Task: estimate the transition-state theory on rev-vdW-DF2//r2SCAN+rVV10 (no better than guessing on published processes) result for the initial uptake of dimethylbis(methylcyclopentadienyl)hafnium with no inhibitor on bare Cu(111) vs. a-HfO2 (6.7 OH/nm²) (precursor at 10 Pa) (remark: this method missed its lab check on sticking probabilities; first steps on ideal surfaces, not a film's selectivity; one patch of a glass that a learned potential made; the limits are for a further step that takes 1 s or no time; this approach missed its lab check on selectivity; uptake on Cu(111) may be too high; uptake on HfO2 is rough).
Answer: lower estimate of log10 of the relative uptake rate, Cu(111) vs. HfO2, at T = 150 °C -5.4, lower estimate of log10 of the relative uptake rate, Cu(111) vs. HfO2, at T = 250 °C -3.9, lower estimate of log10 of the relative uptake rate, Cu(111) vs. HfO2, at T = 350 °C -2.8, upper limit of log10 of the uptake rate on Cu(111) over that on HfO2 at 150 °C -2.3, upper limit of log10 of the uptake rate on Cu(111) over that on HfO2 at 250 °C -1.7 and upper limit of log10 of the uptake rate on Cu(111) over that on HfO2 at 350 °C -1.3